First-principles data

GGA-PBEsol predicts that rhombohedral BaSrTi2O6 in R3m, No. 160 has an E_f of -3.20 eV/atom. PET-OMAD-S (machine-learned potential) gives Sc2GaN3 in I4/mmm an E_f of -1.41 eV/atom. GGA-PBEsol gives orthorhombic PdNiGe2 in Pmc21, No. 26 an E_f of -0.43 eV/atom. When SnS2 (berndtite, P-3m1) is measured, the formation enthalpy is -40 kcal/mol. PET-MAD-S 1.6 (machine-learned potential) gives SnS2 in Fd-3m an E_f of -0.52 eV/atom. revPBE+D3 predicts that rhombohedral MgZnSi2O6 in R3, No. 146 has an E_f of -2.36 eV/atom. rev-vdW-DF2 gives cubic Cs2YAgF6 in Fm-3m, No. 225 (remark: doubtful: it includes the strain energy of another functional's geometry) an E_f of -3.07 eV/atom. GGA-PBEsol predicts that Fe2Co3 in I4/mmm (remark: doubtful: it includes the strain energy of another functional's geometry) has an E_f of 0.00 eV/atom. r²SCAN gives Ga2ScAlSe6 in R3 (remark: doubtful: it includes the strain energy of another functional's geometry) an E_f of -0.94 eV/atom.